compound; case; method; remark; result
amorphous Ga-Zn oxide (Ga:Zn = 2:1); "O atom (neighbours Ga at 1.84 Å (which has 3 O), Zn at 1.86 Å (3 O), Zn at 1.93 Å (4 O); 2.34 Å from the defect) at an O vacancy (charge 0; the missing O was bonded to 2 Ga and 1 Zn; nearest metals Ga at 1.5 Å, Ga at 1.6 Å, Zn at 2.4 Å, Zn at 3.1 Å and Ga at 3.2 Å), 1 eV broadening, energy scale calibrated to ZnO's measured peak"; LAK with a full core hole on r2SCAN geometries; "not checked against measurements; a learned potential made the glass"; "maximum cross-section σ_max of the 1st of 4 O K-edge absorption peaks 0.80 Mb; cross section at the 2nd of 4 maxima in the O K-edge NEXAFS 0.86 Mb; photoabsorption cross-section σ at the 3rd of 4 O K-edge peaks 0.88 Mb; O K-edge XAS peak cross-section (peak 4 of 4) 0.49 Mb"
AlH(CH3)2* on Al-terminated θ-CuAl2(001) with 6.8 I* per nm² already present; in-plane cell area 1.46 nm²; r2SCAN+rVV10//rev-vdW-DF2; "the same calculation in rev-vdW-DF2 missed its lab check on clean surfaces; the surface itself rearranges; an adsorbed state may be short-lived; it binds differently on the clean surface"; ΔΔE_ads vs. clean surface (positive = weaker binding) 0.55 eV
the gas-phase dissociative electron attachment e⁻ + SbH(tBu)2 → SbH(tBu) + tBu⁻; -; ωB97M-V//ωB97X-D3(BJ); not checked against measurements; 0 K thermochemical threshold energy 2.16 eV
6-atom Au cluster on bare β-Si3N4(0001); most stable structure located, not reacted with the substrate; PBEsol; "the same calculation in r2SCAN+rVV10 missed its lab check; the surface is metastable, as it has a lower form"; "average adatom–adatom binding energy per atom of the cluster, isolated-adatom reference (positive = attractive) 0.51 eV; adatom detachment energy (one atom, final state an isolated adatom) 0.53 eV"
Pca2₁ Hf0.25Zr0.75O2 with 12.5% Sc on cation sites, compensated by vacancies on 3.12% of O sites; stress-free, one Zr21Hf7Sc4O62 SQS, homogeneous ferroelectric reversal along the tetragonal-mediated path; HSE06 on r2SCAN+rVV10 geometries; -; calculated band gap (at the transition state) 5.4 eV
bare (1-102) surface of α-Al2O3; "surface Al atom (bonded to 5 O, and to O of the adsorbate; 0.3 Å below the adsorbate-free surface's top heavy atom; one of 2 alike) beside intact adsorbed acetylacetone (enol), adsorption density 0.82 nm⁻²"; HSE06 ΔSCF on r2SCAN+rVV10 geometries; at best metastable, as a reacted form is lower; aluminum 2p3/2 core-electron binding energy shift (ΔCEBE) from the same level in the substrate 0.19 eV
S-covered Mo(211) at a coverage of 8.3 S atoms/nm², starting from the clean surface; reaction 1/2 S2(g) → S(surface), surface area of 0.97 nm² per cell; rev-vdW-DF2//r2SCAN+rVV10; "r2SCAN+rVV10 missed its lab check; a rebuilt layer, which a real surface needn't reach; r2SCAN+rVV10's magnetism here may be an artefact"; "cumulative average reaction energy up to this coverage, starting from zero -3.34 eV; interval-averaged reaction energy (coverage from 6.2/nm² to the current coverage) -2.78 eV"
Ia-3 phase of In2O3 in which iodine substitutes for 4.17% of the oxygen atoms (1.9×10²¹ dopants per cm³); periodic charge-neutral doping, pristine r2SCAN lattice constants, SOC not included; LAK on r2SCAN geometries; not checked against measurements; Fermi level position above the CBM 1.619 eV
Al(dmap)Cl2 adsorbed on Al/Cu-terminated η2-CuAl(001) (axes b < c < a); dmap: 1-dimethylamino-2-propoxide; optB88-vdW//rev-vdW-DF2; the same calculation in rev-vdW-DF2 missed its lab check on binding energies; "adsorption Gibbs free energy ΔG_ads(T, p) at T = 200 °C and p = 10 Pa, harmonic approximation -0.65 eV; adsorption Gibbs free energy ΔG_ads(T, p) at T = 300 °C and p = 10 Pa, harmonic approximation -0.36 eV; adsorption Gibbs free energy ΔG_ads(T, p) at T = 400 °C and p = 10 Pa, harmonic approximation -0.07 eV"
diffusion of the pair of substitutional S and a vacancy on Si sites along the coincidence interface of tetragonal WSi2(110) with Si-terminated 3C-SiC(111); periodic interface cell with 4:9 surface cells, 0.2° between the lattices, SiC strain -1.7% × -2.5%; PBEsol; "the same calculation in r2SCAN missed its lab check; an idealized interface"; "Em along [-111] 1.82 eV; migration energy barrier for the in-plane direction perpendicular to [-111] 1.82 eV; minimum migration barrier over directions, relative to the bulk value 0.60 eV; migration barrier in the easiest direction minus the bulk's, plus the segregation energy -0.55 eV"
aminated monoclinic HfO2(001) with 3.8 × 10¹⁴ cm⁻² bridging NH2 and 3.8 × 10¹⁴ cm⁻² bridging OH; "O atom (bonded to H and C; donating an H bond to N, donating an H bond to O) of intact adsorbed acetylacetone (enol), adsorption density 0.95 nm⁻²"; HSE06 ΔSCF on r2SCAN+rVV10 geometries; "not checked against measurements; the surface is metastable, as it has a lower form; at best metastable, as a reacted form is lower"; O 1s core-level shift (CLS) vs. O bonded to H and C in gas-phase Hacac -0.02 eV
SiO2(101) (α-cristobalite, 4.9 single silanols/nm²); "band of the Si-O stretch of OH bonded to Si (the lower in wavenumber of 2 such; 2 modes per cell) at the reacting site after the step O-H* + Mo(NMe2)4 → O-Mo(NMe2)3* + HNMe2, in-plane cell area of 1.6 nm²"; r2SCAN+rVV10; "such values missed their lab check in r2SCAN+rVV10; the product may have lower forms"; "harmonic band position averaged over modes with intensities as weights 908 1/cm; ν̃_harm with H replaced by ²H 913 1/cm"